Calculated properties

Experimentally, MnTiO3 (pyrophanite) has a refractive index of 2.48 (at 589 nm, anisotropic crystal). Experimentally, MnTiO3 (pyrophanite, R-3) has a size of the birefringence of 0.27 (at 589 nm). We ran HSE06 on LiNbO3-type manganese(II) titanate and found that its high-frequency dielectric constant ε∞ is 5.19, its optical refractive index is 2.28, its birefringence Δn is 0.151, its sub-gap reflectivity R is 0.152 and its clamped-ion polarisability is 7.49 Å³ per formula unit. We ran r2SCAN on alpha-tin(II) diphosphate (remark: has imaginary modes) and found that its high-frequency dielectric constant ε∞ is 3.37, its optical refractive index is 1.84, its birefringence Δn is 0.040, its sub-gap reflectivity R is 0.087, its clamped-ion polarisability is 17.9 Å³ per formula unit and its highest polar longitudinal optical phonon frequency is 1206 1/cm. We ran HSE06 on Sr2CrO5 in C2/m and found that its high-frequency dielectric constant ε∞ is 3.30, its optical refractive index is 1.82, its birefringence Δn is 0.056, its sub-gap reflectivity R is 0.084 and its clamped-ion polarisability is 13.4 Å³ per formula unit. We ran r2SCAN on Ga3AlN4 in P-43m and found that its high-frequency dielectric constant ε∞ is 5.12, its ionic dielectric constant is 4.24, its optical refractive index is 2.26, its birefringence Δn is 0.000, its sub-gap reflectivity R is 0.150 and its clamped-ion polarisability is 12.3 Å³ per formula unit. When BaSr2CrO5 in I4/mcm is calculated with r2SCAN+U and HSE06, the high-frequency dielectric constant ε∞ is 3.76, the ionic dielectric constant is 18.0, the optical refractive index is 1.94, the birefringence Δn is 0.081, the sub-gap reflectivity R is 0.102 and the clamped-ion polarisability is 15.9 Å³ per formula unit. We ran r2SCAN+U+rVV10 and HSE06 on Ni(NO3)2·2H2O in P21/c and found that its high-frequency dielectric constant ε∞ is 2.58, its ionic dielectric constant is 2.35, its optical refractive index is 1.60, its birefringence Δn is 0.157, its sub-gap reflectivity R is 0.054 and its clamped-ion polarisability is 11.2 Å³ per formula unit. When kesterite silver zinc tin sulfide is calculated with r2SCAN, the high-frequency dielectric constant ε∞ is 6.76, the ionic dielectric constant is 2.85, the optical refractive index is 2.60, the birefringence Δn is 0.020, the sub-gap reflectivity R is 0.198 and the clamped-ion polarisability is 28.9 Å³ per formula unit. Experimentally, HfO2 (phase not stated) has an electronic permittivity of 4 (from refractive index squared) and a refractive index of 1.95 (infrared). We ran r2SCAN on anatase hafnium dioxide and found that its high-frequency dielectric constant ε∞ is 3.87, its ionic dielectric constant is 8.84, its optical refractive index is 1.97, its birefringence Δn is 0.019, its sub-gap reflectivity R is 0.106 and its clamped-ion polarisability is 4.91 Å³ per formula unit.